Calculated properties

Σ43 (761)[-111] symmetric tilt grain boundary in fcc Ir / DFT-r2SCAN / nearest-neighbor Ir-Ir distance (shortest): 2.48 angstrom